DFT results

Task: estimate the PBEsol result for gallium substituting for indium (GaIn) (site 3 of 5) in In5AlN5As (#1) (1-in-10 replacement).
Answer: substitutional energy -0.21 eV

Q: What does MACE-MPA-0 (machine-learned potential) give for copper substituting for magnesium (CuMg) in chalcopyrite magnesium germanium diarsenide (1-in-8 replacement)?
A: The substitutional energy is 1.21 eV.

Task: estimate the PBEsol result for gallium substituting for boron (GaB) in chalcopyrite CuBS2 (1-in-10 replacement).
Answer: substitutional energy -0.30 eV

Q: What does PET-MAD-S 1.6 (machine-learned potential) give for cadmium substituting for aluminum (CdAl) (next to 1 Al) in Ca5Al4 (#12) (1-in-16 replacement)?
A: The substitutional energy is -0.16 eV.

Task: estimate the PET-MAD-S 1.6 (machine-learned potential) result for antimony substituting for bismuth (SbBi) in Bi2OS2 (#72) (1-in-12 replacement).
Answer: substitutional energy 0.00 eV

Task: estimate the r²SCAN+D3(BJ) result for silicon substituting for germanium (SiGe) in Ti3Ir2Ge3 (#189) (1-in-9 replacement).
Answer: substitutional energy -0.23 eV

Q: What does r²SCAN-L give for scandium substituting for zirconium (ScZr) in ZrPd6In (#123) (1-in-4 replacement) (remark: doubtful: it includes the strain energy of another functional's geometry)?
A: The substitutional energy is 0.07 eV.

Q: What does HSE06 give for tin substituting for gallium (SnGa) (next to 8 Ga and 1 Ge) in Ga8Ge (#12) (1-in-24 replacement) (remark: doubtful)?
A: The substitutional energy is 0.30 eV.

Q: What does HSE06 give for Bi substituting for Sb (site 1 of 2) in Zn2Sn2AsSb3 (C2) (1 in 12)?
A: The substitutional energy is 0.32 eV.

Q: What does r²SCAN+rVV10+SOC give for potassium substituting for hafnium (KHf) in HfNi2Si2 (#139) (1-in-5 replacement) (remark: doubtful: it includes the strain energy of another functional's geometry)?
A: The substitutional energy is 4.13 eV.

Q: What does PET-OMat-S (machine-learned potential) give for thallium substituting for cadmium (TlCd) in Sr2PbO4-type dicadmium stannate (1-in-8 replacement)?
A: The substitutional energy is 1.40 eV.

Task: estimate the r2SCAN result for antimony substituting for aluminum (SbAl) (site 1 of 2) in D022 titanium trialuminide (#139) (1-in-27 replacement).
Answer: substitutional energy 0.68 eV